With DFT (PBE), we obtain for Cd5S3Se2 (Cm) (-3% biaxial strain in the (001) plane) a m_e* of 0.09 m0.
With DFT-LDA, we obtain for SnPbS4 (I-4) a m_e* of 0.11 m0.
Calculations on CaMgAsI (No. 25) with PBE+SOC yield a m_e* of 0.21 m0.
With SCAN, we obtain for SnCSi₂O₈ (No. 5) (-1.5% (001) biaxial strain) a m_e* of 0.66 m0.